r²SCAN+rVV10 run on C6H8N2O6 in P-1 finished: mean Bader basin volume (C) = 7.2 Å³, mean Bader basin volume (H) = 2.7 Å³, mean Bader basin volume (O) = 16.8 Å³, mean Bader basin volume (N) = 14.5 Å³
r²SCAN+rVV10 run on Cr₂SeSBr₂ in Pmm2 finished: mean Bader basin volume (Cr) = 10.1 Å³, mean Bader basin volume (Se) = 25.6 Å³, mean Bader basin volume (S) = 24.2 Å³, mean Bader basin volume (Br) = 33.7 Å³